{"formula": "unsupported 6-cation-layer (001) slab cleaved from ferroelectric o-Hf0.5Zr0.5O2 (Pca21)", "case": "polar c axis, alternating Hf and Zr planes, 1 O per 26 Å² cell on each surface replaced by 2 F apiece, surfaces labeled by the as-cut polarization", "xc": "r²SCAN+rVV10", "remark": "not checked against measurements; the film left that phase as it relaxed, and what it became depends on the search", "excess energy normalised to surface area, averaged over both sides, taking the crystal and free HF and H2O at 0 K as zero [J/m^2]": 0.206, "E_form referenced to monoclinic P21/c bulk and free molecular HF and H2O at 0 K [meV per cation]": 95.9, "ΔE_vac (P+ surface minus P− surface) [eV]": -0.16}